Computed values

the reaction IrF6* → IrF5* + F* on Si-terminated IrSi(011) (axes b < a < c) precovered with 7.6 Cl per nm², 1.57 nm² cell
functional: optB88-vdW//rev-vdW-DF2
remark: the same calculation in rev-vdW-DF2 missed its lab check on clean surfaces' barriers; the barrier may be too high, as the path starts above the reactants' lowest state; the layer rearranges into a higher form than its reference, and a lower one may exist; any barrier to entering the layer is left out; the saddle is mainly another motion than the bond's breaking
TS energy vs. gas-phase reactant: -2.30 eV

amorphous InGaZnO_x (In/Ga/Zn molar ratio 2/1/3), In atom (bonded to 6 O at 2.05 to 2.38 Å), defect-free, melt-quenched sample 7
functional: LAK on r2SCAN geometries
remark: such values missed their lab check, which had only other elements; a learned potential made the glass; the sign means little, as η is near 1
¹¹⁵In nuclear quadrupole coupling constant (C_Q): -134 MHz